First-principles data

compound	symmetry	system	method	theoretical lowest direct bandgap [eV]	median optical excitation energy [eV]
Ag₂HgGeS₄	Pmn2₁, #31	using the Ag₂HgGeSe₄ cell parameters	HSE12s	1.292	5.537